DFT results

bare monoclinic HfO₂(-111) substrate, ordered monolayer of the carboxylic acid C13H26O2 (R-COOH → RCOO* + H*, R = dodecyl, H* on a surface anion) / r2SCAN+rVV10 on rev-vdW-DF2 geometries (remark: this kind of calculation missed its lab check) / more stable of the coverages 2.29 and 4.58 by energy per molecule 2.29 molecules/nm²